Computed values

Within r2SCAN meta-GGA, the (100) surface of rock-salt TiN (Fm-3m) (remark: on (100), nearest to N and Ti) is found to have a barrier to splitting gaseous H2 in r2SCAN of 0.82 eV, a barrier to splitting adsorbed H2 in r2SCAN of 0.90 eV, a transition-state energy for splitting H2 in r2SCAN of 0.82 eV and an energy of H2's fragments side by side in r2SCAN of 0.74 eV.